1. magnesium manganese ruthenium nitride Mg<sub>2</sub>MnRuN<sub>4</sub> [C222<sub>1</sub>, No. 20]: r2SCAN meta-GGA density 5.76 g/cm³, cohesive energy 4.57 eV/atom, states at Fermi level 0.091 per eV per atom
2. zirconium titanium vanadium oxide ZrTiVO<sub>6</sub> [Ama2, No. 40]: r2SCAN+U density 4.78 g/cm³, energy above competing phases 89 meV/atom
3. lanthanum gallium phosphide LaGa<sub>2</sub>P<sub>3</sub> [Amm2, No. 38], without spin polarization: r2SCAN+rVV10 density 4.51 g/cm³, cohesive energy 4.33 eV/atom, states at Fermi level 0.06 per eV per atom
4. Mn4Sn [I4/m]: r2SCAN meta-GGA density 6.96 g/cm³, energy above competing phases -4 meV/atom, cohesive energy 3.28 eV/atom, states at Fermi level 0.49 per eV per atom
5. barium copper oxide Ba<sub>2</sub>CuO<sub>3</sub> [Immm, No. 71]: r2SCAN+U density 6.27 g/cm³, energy above competing phases -24 meV/atom
6. ScFe4Si2 [Pnnm], no spin: r2SCAN meta-GGA density 6.30 g/cm³, cohesive energy 4.71 eV/atom, states at Fermi level 1.45 per eV per atom
7. Chevrel phase InMo<sub>6</sub>Se<sub>8</sub>: r2SCAN meta-GGA density 6.74 g/cm³, energy above competing phases 32 meV/atom, cohesive energy 4.34 eV/atom, states at Fermi level 0.63 per eV per atom
8. Mn2YSi2 [I4/mmm]: r2SCAN meta-GGA density 5.36 g/cm³, energy above competing phases -49 meV/atom, cohesive energy 4.61 eV/atom, states at Fermi level 0.38 per eV per atom; vs experiment: density 5.18 g/cm³ (ThCr2Si2 type, powder, 293 K, from lattice constants, neutron diffraction)
9. Ag<sub>2</sub>HfO<sub>5</sub>Si [Pna2<sub>1</sub>, No. 33]: r2SCAN meta-GGA density 6.96 g/cm³, energy above competing phases 51 meV/atom, cohesive energy 5.74 eV/atom
10. barium beryllium phosphide Ba<sub>2</sub>BeP<sub>2</sub> [Ibam, No. 72]: r2SCAN meta-GGA density 4.27 g/cm³, energy above competing phases -13 meV/atom, cohesive energy 3.99 eV/atom
11. Y4O5 [P2], no spin: r2SCAN meta-GGA density 4.79 g/cm³, cohesive energy 6.94 eV/atom
12. titanium phosphide Ti<sub>2</sub>P [Pnma, No. 62]: r2SCAN meta-GGA density 4.77 g/cm³, energy above competing phases -20 meV/atom, cohesive energy 5.42 eV/atom, states at Fermi level 0.80 per eV per atom; vs experiment: Ti2P (phase not stated): density 4.67 g/cm³ (X-ray)
13. CoCuFeN<sub>4</sub>NiSr<sub>2</sub> [P-1, No. 2]: r2SCAN meta-GGA density 5.71 g/cm³, energy above competing phases -4 meV/atom, cohesive energy 4.52 eV/atom, states at Fermi level 0.24 per eV per atom
14. zinc scandium oxide ZnScO<sub>2</sub> [P-4m2, No. 115]: r2SCAN meta-GGA density 4.73 g/cm³, energy above competing phases 126 meV/atom, cohesive energy 5.49 eV/atom, states at Fermi level 0.03 per eV per atom
15. KV3Te3 [P-1]: r2SCAN+rVV10 density 5.26 g/cm³, energy above competing phases 16 meV/atom, cohesive energy 4.01 eV/atom
16. barium calcium iridium oxide Ba<sub>2</sub>CaIrO<sub>6</sub> [Fm-3m, No. 225]: r2SCAN meta-GGA density 6.83 g/cm³, energy above competing phases -97 meV/atom, cohesive energy 5.41 eV/atom
17. manganese indium aluminum selenide MnInAlSe<sub>4</sub> [I-4, No. 82]: r2SCAN+rVV10 density 4.60 g/cm³, energy above competing phases 1 meV/atom, cohesive energy 3.83 eV/atom
18. radium bismuth oxide RaBiO<sub>3</sub> [I4/m, No. 87]: r2SCAN meta-GGA density 9.38 g/cm³, energy above competing phases -29 meV/atom, cohesive energy 4.39 eV/atom
19. magnesium chromium carbide Mg<sub>2</sub>Cr<sub>5</sub>C<sub>3</sub> [R3m, No. 160]: r2SCAN meta-GGA density 4.56 g/cm³, energy above competing phases 77 meV/atom, cohesive energy 4.30 eV/atom, states at Fermi level 0.47 per eV per atom
20. ordered AgGa<sub>0.5</sub>Al<sub>0.5</sub>S<sub>2</sub> [I-4, No. 82]: r2SCAN meta-GGA density 4.28 g/cm³, energy above competing phases 1 meV/atom, cohesive energy 3.77 eV/atom
21. silver sulfide Ag<sub>5</sub>S<sub>3</sub> [P-1, No. 2]: r2SCAN+rVV10 density 6.77 g/cm³, energy above competing phases 46 meV/atom, cohesive energy 3.19 eV/atom
22. zinc niobium telluride Zn<sub>2</sub>Nb<sub>2</sub>Te<sub>5</sub> [P1, No. 1]: r2SCAN+rVV10 density 6.62 g/cm³, energy above competing phases 67 meV/atom, cohesive energy 3.75 eV/atom, states at Fermi level 0.18 per eV per atom
23. platinum selenide Pt<sub>3</sub>Se<sub>2</sub> [P2<sub>1</sub>/m, No. 11]: r2SCAN+rVV10 density 13.11 g/cm³, energy above competing phases 91 meV/atom, cohesive energy 4.99 eV/atom, states at Fermi level 0.63 per eV per atom
24. calcium lanthanum arsenide Ca<sub>3</sub>LaAs<sub>3</sub> [P2<sub>1</sub>3, No. 198]: r2SCAN meta-GGA density 4.34 g/cm³, energy above competing phases -5 meV/atom, cohesive energy 4.20 eV/atom
25. MgW2MoN6 [R3m]: r2SCAN meta-GGA density 9.94 g/cm³, cohesive energy 5.86 eV/atom
26. zirconium niobium molybdenum nitride ZrNbMoN<sub>5</sub> [Pnma, No. 62]: r2SCAN meta-GGA density 5.49 g/cm³, energy above competing phases 54 meV/atom, cohesive energy 6.21 eV/atom
27. intermetallic ZrWOs [Imma, No. 74]: r2SCAN meta-GGA density 14.63 g/cm³, energy above competing phases 91 meV/atom, cohesive energy 7.58 eV/atom, states at Fermi level 0.55 per eV per atom
28. La2MgSnTe6 [Pmm2]: r2SCAN+rVV10 density 6.10 g/cm³, energy above competing phases 31 meV/atom, cohesive energy 4.09 eV/atom, states at Fermi level 0.21 per eV per atom
29. strontium thulium silicide Sr<sub>3</sub>Tm<sub>2</sub>Si<sub>5</sub> [P2<sub>1</sub>/m, No. 11]: r2SCAN meta-GGA density 5.05 g/cm³, energy above competing phases 79 meV/atom, states at Fermi level 0.43 per eV per atom
30. Cu2Mg2ZnO5 [C2/m]: r2SCAN meta-GGA density 5.49 g/cm³, energy above competing phases 67 meV/atom, cohesive energy 4.45 eV/atom
31. calcium silver telluride CaAgTe<sub>2</sub> [C2, No. 5]: r2SCAN meta-GGA density 5.44 g/cm³, energy above competing phases 28 meV/atom, cohesive energy 3.35 eV/atom, states at Fermi level 0.17 per eV per atom
32. lanthanum cobalt arsenide LaCo<sub>2</sub>As<sub>3</sub> [Amm2, No. 38]: r2SCAN+rVV10 density 7.52 g/cm³, energy above competing phases 126 meV/atom, cohesive energy 4.54 eV/atom, states at Fermi level 0.39 per eV per atom